Calculated properties

Q: What does DFT (r2SCAN) give for Al on Ti's site next to N on O's site in anatase TiO2 (I41/amd) (charge +4, C1 symmetry, local vibrational mode: the highest of 4) (remark: the structure may be metastable in r2SCAN)?
A: The fraction of the mode's kinetic energy localized on the defect's N atom is 0.55, the fractional contribution to the kinetic energy of the mode from one oxygen atom located 1.26 Å from the defect nitrogen is 0.29, the fractional contribution to the kinetic energy of the mode from one oxygen atom located 1.27 Å from the defect nitrogen is 0.16 and the vibration angle of the defect's N atom with respect to the c-axis is 86 deg.

Q: What does transition-state theory on r2SCAN+rVV10 give for one Au adatom on monolayer WS2 stretched biaxially by 1.5% (remark: this method missed its lab check on barriers; the prefactor is assumed, and may be tenfold off; only a scale, as the barrier is under 3 kT)?
A: The rate constant k_hop(250 °C) per path, easiest direction is 1.2e+12 s⁻¹ and the rate constant k_hop(400 °C) per path, easiest direction is 2.5e+12 s⁻¹.

Task: estimate the r2SCAN+rVV10//rev-vdW-DF2 result for Rh(acac)(CO)2 on the Rh(211) surface with a preadsorbed B coverage of 11.2 nm⁻² (1.78 nm² cell, acac: acetylacetonate) (remark: the same calculation in rev-vdW-DF2 missed its lab check on clean surfaces; the surface itself rearranges; the slab's lower magnetic state isn't used).
Answer: adsorption energy ΔE_ads (exothermic negative) -3.86 eV

Task: estimate the r2SCAN+rVV10 result for Mg substituting for Ti at the 180° domain wall on (100) in tetragonal BaTiO3 (under SrTiO3 epitaxial constraint on a and b, charge state -2, defect at (0.5, 0.5, 0.5) in paraelectric-cell coordinates, wall area per defect 65 Å²) (remark: not checked against measurements; the defect partly reverses its neighbours; uncorrected for its images' field, which can attract the wall).
Answer: domain-wall binding energy of the defect (positive = bound) 0.033 eV and energy difference between the two domains (absolute value) 0.000 eV

Task: estimate the HISS result for an O vacancy near the interface of nitrided SiO2 on the polar faces of 4H-SiC (5.6 Å into the amorphous SiO2 from interface 1, the Si face, (0001), of 4H-SiC against nitrided SiO2, total charge 0, reaction: Si-Si + HF → Si-F + H-Si) (remark: one path at one site in one model; an end point may not be fully relaxed; may include a change elsewhere in the stack; more than one step, with one saddle converged; not checked against measurements).
Answer: forward reaction barrier 1.65 eV and barrier height for the reverse reaction 4.44 eV

Task: estimate the DD-RSH-CAM result for a Ru substitutional on Zr in PZT 50/50 (R3m) (remark: less sure for a partly filled d or f shell; a charge may not be stable; the carriers may be the host's own).
Answer: (-2/-4) charge transition level above the VBM 4.40 eV and (-2/-4) charge transition level below the CBM 0.01 eV

Q: What does DFT (r2SCAN) give for an Ir substitutional on Mo in molybdenum mononitride (Pnma) (chemical potentials bounded by the elemental phases or spontaneous vacancy formation, competing compounds not considered) (remark: not checked against measurements; the perfect host can distort, which makes this less sure)?
A: The dissolution energy of Ir from bulk Ir (Mo-rich) is 3.36 eV and the dissolution energy of Ir from bulk Ir (N-rich) is 2.34 eV.

Task: estimate the r2SCAN+rVV10//rev-vdW-DF2 result for splitting of chemisorbed Ir(CH2CHCH) into a iridium adatom and adsorbed CH2CHCH on Ir(100) (remark: this method puts whole depositions too far uphill).
Answer: reaction energy relative to isolated adsorbed species, without coadsorbate interactions -0.15 eV

Q: What does harmonic transition-state theory on optB88-vdW//rev-vdW-DF2 give for the reaction Ni(EtCp)2* → Ni(cyclo[C(CHCH3)CHCHCHCH])(EtCp)* + H* on Al/Ni-terminated NiAl(110) precovered with 4.9 C2H5 per nm² (simulation cell of 1.64 nm² in the surface plane) (remark: the same calculation in rev-vdW-DF2 missed its lab check on clean surfaces' barriers; may be too fast, as any rise to the separated fragments isn't counted)?
A: The log10 k_fwd (s⁻¹) at 200 °C is 5.8, the log10 k_fwd (s⁻¹) at 300 °C is 7.1, the log10 k_fwd (s⁻¹) at 400 °C is 8.0 and the log10(sr) at 300 °C, with sr the reactive sticking coefficient without blocking by the layer is -2.0.

Task: estimate the HSE06 on r2SCAN geometries result for an O atom (neighbours Ga at 1.93 Å (which has 4 O), Zn at 1.95 Å (4 O), Zn at 2.00 Å (4 O), Zn at 2.11 Å (5 O); 1.43 Å from the defect) at an O vacancy (charge +2; the missing O was bonded to 1 Ga and 3 Zn; nearest metals Ga at 1.8 Å, Zn at 2.2 Å, Zn at 2.3 Å, Zn at 2.3 Å and Zn at 3.1 Å) in a-GaZnO (Ga:Zn = 1:2) (remark: such values missed their lab check; a learned potential made the glass; the sign means little, as η is near 1).
Answer: electric quadrupole coupling constant C_Q of the O-17 nucleus 2.14 MHz and quadrupolar asymmetry 0.90

Task: estimate the PBEsol on HSE06 geometries result for a defect pair of a N interstitial and a Fe substitutional on Ga in wurtzite gallium(III) nitride (P6_3mc) (charge -1, spin 3/2, about Cs symmetry, nucleus: Ga with 4 N at 1.86 to 1.94 Å, 3.35 Å from the atom with the most spin, mean of 2 alike) (remark: the isotropic part lacks core polarization).
Answer: isotropic hyperfine parameter a(⁶⁹Ga) 28.7 MHz and anisotropic part (A∥ − a_iso)/2 of the ⁶⁹Ga hyperfine interaction 1.57 MHz

Task: estimate the ωB97M-V/SMD//B3LYP-D4 with 12 explicit outer waters result for H⁺ release from aqueous [Sc(C2H6O7P2)(H2O)5]⁺ with elimination of H2O to form dissolved [Sc(C2H5O7P2)(H2O)4] (ligand, in any protonation state: 1-hydroxyethane-1,1-diphosphonate) (remark: this method missed its lab check; the method's mean absolute error on like measurements is 1.6 log units).
Answer: dissociation constant (pKa, 25 °C) 3.4 and standard free energy of reaction (ΔG°_r, 25 °C) 19.3 kJ mol⁻¹

Q: What does HSE06 on r2SCAN geometries give for substitutional P on the B site at the P-core 30° Shockley partial in boron phosphide (F-43m) (Burgers vector 1/6⟨112⟩, line along ⟨110⟩, glide plane (111), core structure: glide set, with its core atoms paired along the line, one defect per 12.8 Å of line) (remark: the same calculation in r2SCAN missed its lab check in Si)?
A: The defect–dislocation interaction energy, attraction counted as positive, Fermi energy 0.16 eV above the valence band edge is -0.06 eV and the defect–dislocation interaction energy, attraction counted as positive, Fermi energy 1.68 eV above the valence band edge is 1.89 eV.

Q: What does PBE0-D3(BJ)//ωB97X-D3(BJ) give for the gas-phase dissociative electron attachment e⁻ + WOCl4(thf) → WOCl3(thf)⁻ + Cl (thf: tetrahydrofuran) (remark: not checked against measurements; a ground state's spin is unsure)?
A: The thermochemical onset at 0 K is 1.20 eV.

Q: What does B3LYP-D4/C-PCM with no outer waters give for aqueous [Ni(C3H4N2)2(OH)(H2O)3]⁺ (octahedral, triplet, ligand bound by 2 ring N, protonated at ring N ×2; ligand, in any protonation state: pyrazole)?
A: The harmonic wavenumber of the highest-frequency mode is 3830 1/cm.

Task: estimate the DFT (PBEsol) result for substitutional Os (Cu site) at the 1/2⟨110⟩ dislocation of 60° character in copper (Fm-3m) (b = 1/2⟨110⟩, line direction ⟨110⟩, slip plane (111), defect spacing of 7.6 Å along the line).
Answer: Os nearest-neighbour distance at the dislocation core 2.49 Å, Löwdin charge on Os at the dislocation core -0.56 e, core-centre distance of the minimum-energy site 3.5 Å and excess Voronoi volume of its most stable site in the clean dislocation core 5.9 %